Calculated properties

GeO6Sr2V (I4/mmm, #139) was studied in r2SCAN+U, where its magnetic moment equals 0.00 μB/atom.

Ag2I6Th (C2/m, #12) was studied in r2SCAN+rVV10, where its density equals 5.64 g/cm³ and its cohesive energy equals 3.23 eV/atom.

Sr11Mg24Sb24 (R-3) was studied in r2SCAN meta-GGA, where its bulk modulus equals 39 GPa.

Hf5N4Te4 (P2/m, #10) was studied in DFT (PBEsol), where its density equals 9.81 g/cm³, its energy above competing phases equals 88 meV/atom and its states at Fermi level equals 0.11 per eV per atom.

Within r2SCANh, NO47Si15TaTi8 (P1, #1) is found to have a computed band gap of 4.19 eV.

Y2GaIrW2O12 (Pc) was studied in HSE06 hybrid DFT, where its computed band gap equals 2.41 eV.

Within r2SCAN meta-GGA, the (001) surface of Li4CaO (I4/mmm) is found to have an adsorption energy of whole NH3 in r2SCAN of -0.51 eV.

CsF8Ga4H3O4 (Cm, #8) was studied in derived from HSE06, and from the study of self-trapping (r2SCAN, with the carrier's self-interaction removed), with any spin-orbit correction, where its computed band gap, with any spin-orbit shift, less the depth of the self-trapped hole's level equals 1.75 eV.

monoclinic AlNbO4 was studied in r2SCAN meta-GGA, where its electronic permittivity by r2SCAN equals 3.90.

HfO4Sn (Cmmm, #65) was studied in r2SCAN meta-GGA, where its bulk modulus equals 216 GPa.

Within HSE06 hybrid DFT, Sr2Ca(BO3)2 (C2/m) is found to have a formation energy of -2.96 eV/atom.

Within r2SCAN+rVV10, N4Si2W (R3m, #160) is found to have a density of 6.82 g/cm³, an energy above competing phases of 29 meV/atom and a cohesive energy of 6.45 eV/atom.